Simulation summary

Q: What does r²SCAN give for an In atom (with a share of the trapped electrons; neighbours O at 2.09, 2.16, 2.25 and 2.28 Å; nearest metal In at 2.84 Å; 1.96 Å from the defect) at an O vacancy (charge 0; the missing O was bonded to 4 In; nearest metals In at 1.4 Å, In at 2.0 Å, In at 2.4 Å, In at 2.8 Å and Zn at 3.7 Å) in amorphous indium zinc oxide with an atomic In:Zn ratio of 2:1 (remark: such values missed their lab check, which had only other elements; a learned potential made the glass)?
A: The ¹¹⁵In C_Q is -272 MHz and the quadrupolar asymmetry is 0.14.

Q: What does r2SCAN+rVV10 give for the etch step (*Si)2SiCl2 → the surface without it + SiCl2(g) (SiCl2 leaving; once the site has reacted with 1 HCl) on Si0.5Ge0.5(100)-(2×1):Cl (one Cl per dimer atom) (at the Si that starts bonded to Cl at 2.06, Cl at 2.07, Si at 2.36 and Si at 2.38 Å, whose 2.36 Å bond breaks, whose 2.38 Å bond breaks, 1.22 nm² cell) (remark: this method missed its lab check on barriers; a lower path may exist; includes the strain of a crowded layer; one random arrangement of the alloy; other bonds change too)?
A: The activation energy E_a is 2.30 eV, the energy barrier for the back reaction from the adsorbed product complex is 0.07 eV and the maximum energy increase from any state to any later state along the reaction path, counting desorption is 2.98 eV.